Simulation summary

- tungsten trioxide [P21/c], cobalt interstitial: r²SCAN, against HSE06's band edges defect donor level below the conduction band edge 0.39 eV, acceptor level above the VBM 2.91 eV, depth of the defect's deepest level from the nearer band edge 1.30 eV
- GeSe2 [Fdd2], As on Ge's site: r²SCAN+rVV10, against HSE06's band edges defect donor level below the conduction band edge 1.52 eV, acceptor level above the VBM 1.32 eV, depth of the defect's deepest level from the nearer band edge 1.16 eV
- CdZn2Se3 [Cc], bismuth at the selenium position: r²SCAN+rVV10, against HSE06's band edges defect donor level below the conduction band edge 1.39 eV, acceptor level above the VBM 1.20 eV, depth of the defect's deepest level from the nearer band edge 0.87 eV
- chalcopyrite ZnGeSb2 [I-42d], interstitial Cu: a hydrogen-like model (on r²SCAN's band mass) (remark: a hydrogen-like estimate) defect donor level below the conduction band edge 0.00 eV, depth of the defect's deepest level from the nearer band edge 0.00 eV
- Zn3BeO4 [I-42m], silver at the zinc position: r²SCAN, against HSE06's band edges defect donor level below the conduction band edge 2.60 eV, acceptor level above the VBM 1.85 eV, depth of the defect's deepest level from the nearer band edge 1.54 eV
- Cs2In2Sb3 [P21/c], silver interstitial: r²SCAN+rVV10, against HSE06's band edges defect donor level below the conduction band edge 0.49 eV, acceptor level above the VBM 0.98 eV, depth of the defect's deepest level from the nearer band edge 0.49 eV
- danburite (CaSi2B2O8), arsenic interstitial: r²SCAN, against HSE06's band edges defect donor level below the conduction band edge 3.80 eV, acceptor level above the VBM 4.66 eV, depth of the defect's deepest level from the nearer band edge 3.80 eV
- Sc2TeS2 [Immm], nickel interstitial: r²SCAN+rVV10, against HSE06's band edges defect donor level below the conduction band edge 0.93 eV, depth of the defect's deepest level from the nearer band edge 0.60 eV
- Cu3PSe2S2 [Pmn21], rhodium at the copper position: r²SCAN, against HSE06's band edges defect donor level below the conduction band edge 0.98 eV, acceptor level above the VBM 1.17 eV, depth of the defect's deepest level from the nearer band edge 0.59 eV
- gallium arsenide, titanium at the gallium position: r²SCAN, against HSE06's band edges defect donor level below the conduction band edge 0.80 eV, acceptor level above the VBM 1.17 eV, depth of the defect's deepest level from the nearer band edge 0.55 eV
- rock-salt ZnO [Fm-3m], interstitial Ag: a hydrogen-like model (on r²SCAN's band mass) (remark: a hydrogen-like estimate) defect donor level below the conduction band edge 0.01 eV, depth of the defect's deepest level from the nearer band edge 0.01 eV
- TeSeO4 [Ima2], rhodium at the tellurium position: r²SCAN, against HSE06's band edges defect donor level below the conduction band edge 3.89 eV, acceptor level above the VBM 1.31 eV, depth of the defect's deepest level from the nearer band edge 1.48 eV